| crystal | symmetry | system | experiment | functional | remark | result |
|---|---|---|---|---|---|---|
| AsSCl | P6₃mc | - | - | r2SCAN+D3(BJ) | - | softest optical mode frequency at q = 0 (negative if unstable) 26.49 1/cm |
| chalcopyrite AgAlSe₂ | - | - | band gap 2.55 eV (chalcopyrite) | evGW0@PBEsol | - | calculated VBM–CBM gap 2.4 eV |
| ZnHfN₂ | P3m1 | +1.5% uniaxial strain along [0001] | - | GW (G0W0@r2SCAN) | - | calculated VBM–CBM gap 3.2 eV |
| Cs₂RbMg₃H₉ | R3̄m | - | - | HSE06 | doubtful: it includes the strain energy of another functional's geometry | ΔH_mix relative to CsMgH₃ (R3̄m) and RbMgH₃ (R3̄m) 0.489 meV/atom |
| Cu₂GaS₃ | Cm | - | - | HSE06 | - | volume per atom 19 Å^3/atom |
| PbI₂ | Cmc2₁ | - | PbI2 (hexagonal, P-3m1): band gap 2.3 eV (300 K, direct) | DD-r2SCANH | - | calculated VBM–CBM gap 3.4 eV |
| Ba2Ca2P2O | I4/mmm | - | - | mBEEF | - | volume per atom 26 Å^3/atom |
| PdSO₄ | C2/c | - | - | r²SCAN | doubtful: it relaxed to a cell whose proportions differ from the given one's by over 8% | volume per atom 14 Å^3/atom |
| Pb₅S₄Te | P3m1 | - | - | HSE06 | - | calculated Eg (direct) 1.312 eV |
| Hf4AuGeN2 | P-6m2 | - | - | r²SCAN | - | unit-cell parameter a 3.242 Å; unit cell dimension c 13.63 Å; density ρ 13.54 g/cm³; mean distance to the closest neighbouring atom 2.398 Å |
| BaSrMgB₂S₆ | Cm | +2% biaxial strain in the (100) plane, other dimensions held | - | PET-MAD-S 1.6 (machine-learned potential) | - | elastic strain energy 6.569 meV/atom; average in-plane normal stress (+ tensile, − compressive) 2.275 GPa |
| La2NiPtBi2 | P-4m2 | - | - | PBEsol | - | calculated VBM–CBM gap 0.0 eV |